Calculated properties

* gas-phase dissociation CrO2HEt⁺ (rearranged) → Cr(O)HEt + O⁺: ωB97M-V//ωB97X-D3(BJ) (remark: not checked against measurements; unsure, as CCSD(T) disagrees; the double hybrid and the other functionals disagree) E<sub>diss</sub> at 0 K 11.83 eV
* the gas-phase dissociation Hdmpd⁺ → CH3CCHC(CH2)CH3⁺ (rearranged) + CH3, parent molecule: 2,4-dimethyl-1,3-pentadiene: ωB97M-V//ωB97X-D3(BJ) (remark: not checked against measurements) E<sub>diss</sub> at 0 K 2.06 eV
* gas-phase cleavage of the parent ion BHCl<sub>2</sub>⁺ into the fragment ion BHCl⁺ and atomic Cl: ωB97M-V//ωB97X-D3(BJ) (remark: not checked against measurements) E<sub>diss</sub> at 0 K 1.42 eV
* gas-phase dissociation FeCpCl(CO)⁺ → FeCpCl + CO⁺: ωB97M-V//ωB97X-D3(BJ) (remark: not checked against measurements) E<sub>diss</sub> at 0 K 6.83 eV
* gas-phase fragmentation of the OsOF<sub>3</sub>⁻ anion to OsF<sub>3</sub>⁻ and atomic oxygen: ωB97M-V//ωB97X-D3(BJ) (remark: not checked against measurements) E<sub>diss</sub> at 0 K 6.01 eV
* gas-phase dissociation tBu-amd⁺ (rearranged) → CH3CNC(CH3)3 + NtBu⁺ (rearranged), parent molecule: the neutral radical of the N,N'-di-tert-butylacetamidinato ligand: ωB97M-V//ωB97X-D3(BJ) (remark: not checked against measurements) E<sub>diss</sub> at 0 K 4.01 eV
* gas-phase dissociation Me-amd⁺ (rearranged) → CH3NC(CH3)N + CH3⁺, parent molecule: the neutral radical of the N,N'-dimethylacetamidinato ligand: ωB97M-V//ωB97X-D3(BJ) (remark: not checked against measurements) E<sub>diss</sub> at 0 K 4.72 eV
* gas-phase dissociation HfCl3(NEtMe)⁺ → HfCl2(NEtMe)⁺ (rearranged) + Cl: ωB97M-V//ωB97X-D3(BJ) (remark: not checked against measurements) E<sub>diss</sub> at 0 K 3.32 eV
* the gas-phase dissociation MoCl5(SH)⁺ (rearranged) → MoCl5⁺ + SH: ωB97M-V//ωB97X-D3(BJ) (remark: not checked against measurements) E<sub>diss</sub> at 0 K 2.36 eV
* RuF2(CO)4⁺ → CO⁺ + RuF2(CO)3 (gas phase): ωB97M-V//ωB97X-D3(BJ) (remark: not checked against measurements) E<sub>diss</sub> at 0 K 6.06 eV
* the gas-phase dissociation HfCl(OMe)3⁻ → HfCl(OMe)2 + OCH3⁻: ωB97M-V//ωB97X-D3(BJ) (remark: not checked against measurements; the ion is at best metastable; a dipole-bound anion wouldn't show in this basis) E<sub>diss</sub> at 0 K 3.40 eV
* the gas-phase dissociation In(SiH3)⁻ → In + SiH3⁻: ωB97M-V//ωB97X-D3(BJ) (remark: not checked against measurements) E<sub>diss</sub> at 0 K 1.33 eV
* the gas-phase dissociation Mo(iPrCp)2H2⁻ → Mo(iPrCp)2H + H⁻: ωB97M-V//ωB97X-D3(BJ) (remark: not checked against measurements; the ion is at best metastable) E<sub>diss</sub> at 0 K 1.60 eV
* gas-phase dissociation BCl2(Me-amd)⁺ → BCl(Me-amd) + Cl⁺, Me-amd: N,N'-dimethylacetamidinato: ωB97M-V//ωB97X-D3(BJ) (remark: not checked against measurements) E<sub>diss</sub> at 0 K 9.15 eV
* gas-phase dissociation BH(NEtMe)⁻ → BH⁻ + NEtMe: ωB97M-V//ωB97X-D3(BJ) (remark: not checked against measurements; the ion is at best metastable) E<sub>diss</sub> at 0 K 4.37 eV
* the gas-phase dissociation CrMe2⁻ → CrMe⁻ + CH3: ωB97M-V//ωB97X-D3(BJ) (remark: not checked against measurements) E<sub>diss</sub> at 0 K 2.45 eV
* gas-phase dissociation Mo(MeCp)(CO)2(NO)⁻ → Mo(MeCp)(CO)2 + NO⁻: ωB97M-V//ωB97X-D3(BJ) (remark: not checked against measurements) E<sub>diss</sub> at 0 K 3.79 eV
* gas-phase formation of Br⁻ and RuBr(CO)<sub>4</sub> from the loosely held adduct RuBr<sub>2</sub>(CO)<sub>4</sub>⁻: ωB97M-V//ωB97X-D3(BJ) (remark: not checked against measurements) E<sub>diss</sub> at 0 K 1.12 eV
* gas-phase dissociation SiMe2(OSiMe3)⁻ → SiMe(OSiMe3)⁻ + CH3: ωB97M-V//ωB97X-D3(BJ) (remark: not checked against measurements) E<sub>diss</sub> at 0 K 3.23 eV
* gas-phase cleavage of the parent ion C<sub>4</sub>H<sub>2</sub>⁺ into the fragment ion CHCCC⁺ and atomic H, parent molecule: butadiyne: ωB97M-V//ωB97X-D3(BJ) (remark: not checked against measurements; unsure, as CCSD(T) disagrees) E<sub>diss</sub> at 0 K 5.53 eV
* gas-phase formation of OH⁻ from Mg(OH)⁻ by loss of atomic Mg: ωB97M-V//ωB97X-D3(BJ) (remark: not checked against measurements) E<sub>diss</sub> at 0 K 2.33 eV
* the gas-phase dissociation HC3N⁻ → C2H⁻ + CN, parent molecule: cyanoacetylene: ωB97M-V//ωB97X-D3(BJ) (remark: not checked against measurements) E<sub>diss</sub> at 0 K 3.89 eV
* gas-phase dissociation Cu(acac)2⁺ → Cu(acac) + acac⁺ (rearranged), acac: acetylacetonato: ωB97M-V//ωB97X-D3(BJ) (remark: not checked against measurements; a ground state's spin is unsure) E<sub>diss</sub> at 0 K 3.46 eV
* gas-phase dissociation SnH3(tBu)⁺ → SnH3⁺ + tBu: ωB97M-V//ωB97X-D3(BJ) (remark: not checked against measurements) E<sub>diss</sub> at 0 K 1.85 eV
* the gas-phase dissociation SiCl4(NHMe2)⁺ (in loosely held pieces) → SiCl3(NHMe2)⁺ + Cl: ωB97M-V//ωB97X-D3(BJ) (remark: not checked against measurements) E<sub>diss</sub> at 0 K 1.16 eV
* the gas-phase dissociation PtBr2(CO)⁻ → PtBr(CO)⁻ + Br: ωB97M-V//ωB97X-D3(BJ) (remark: not checked against measurements) E<sub>diss</sub> at 0 K 1.81 eV
* the gas-phase dissociation PH2(NH2)⁺ → PH2⁺ + NH2: ωB97M-V//ωB97X-D3(BJ) (remark: not checked against measurements) E<sub>diss</sub> at 0 K 4.42 eV
* gas-phase dissociation AlMeI⁺ → AlMe + I⁺: ωB97M-V//ωB97X-D3(BJ) (remark: not checked against measurements) E<sub>diss</sub> at 0 K 5.69 eV
* gas-phase fragmentation of the SnH<sub>2</sub>F⁻ anion to SnH<sub>2</sub>⁻ and atomic fluorine: ωB97M-V//ωB97X-D3(BJ) (remark: not checked against measurements) E<sub>diss</sub> at 0 K 5.08 eV
* gas-phase bond cleavage in CdH<sub>2</sub>⁻ yielding CdH + H⁻: ωB97M-V//ωB97X-D3(BJ) (remark: not checked against measurements; the ion is at best metastable) E<sub>diss</sub> at 0 K 2.14 eV
* gas-phase dissociation WO2Me2⁺ → WO2Me + CH3⁺: ωB97M-V//ωB97X-D3(BJ) (remark: not checked against measurements) E<sub>diss</sub> at 0 K 2.69 eV
* the gas-phase dissociation TiHF2⁻ → TiHF + F⁻: ωB97M-V//ωB97X-D3(BJ) (remark: not checked against measurements) E<sub>diss</sub> at 0 K 4.13 eV